DFT results

At the VASP (PBE) level, ⅔ F + ⅓ P on Si(111) shows a grafting energy of -0.604 eV per site, an ionisation potential of 6.23 eV and an electron affinity of 5.65 eV.
At the GGA-PBEsol level, F on diamond (111) at −1.5% strain shows a grafting energy of 1.30 eV per site.